## ZnInGaO4 (indium gallium zinc oxide) (R3m), Ce incorporated on the Ga sublattice (Ce_Ga), ordered approximant, 1e20 defects/cc, each with charge +1, excl. free-carrier scattering, directional avg.
HSE06 (partly with r²SCAN force constants) + T-matrix and Boltzmann transport results
remark: the same calculation in r2SCAN missed its lab check on dopants that give free carriers; the real, disordered material conducts heat much less well
κL (300 K, defect mass perturbation only): 23.0 W m-1 K-1

## ZnTe (zinc telluride), Ga incorporated on the Zn sublattice (Ga_Zn), q = +1, n_def = 1 × 10²⁰ cm⁻³, no scattering by free carriers
r²SCAN + T-matrix and Boltzmann transport results
remark: this method missed its lab check on dopants that give free carriers; the defect's scattering is probably a little low
κL (300 K, defect IFC perturbation only): 17.1 W m-1 K-1

## 4H-silicon carbide (P6_3mc), Cd incorporated on the Si sublattice (Cd_Si), polytype 4H, Si h-site, defect charge +1, spin 2S = 3, no carrier-phonon scattering, N_def = 1×10²⁰ cm⁻³
HSE06 (partly with r²SCAN force constants) + T-matrix and Boltzmann transport results
remark: the same calculation in r2SCAN missed its lab check on dopants that give free carriers; the defect's scattering is probably a little low; leaves out scattering by the defect's spin or reorientation; from a small supercell, whose images affect the defect strongly
300 K lattice thermal conductivity k⊥c: 168 W m-1 K-1
κph(300 K) along c: 148 W m-1 K-1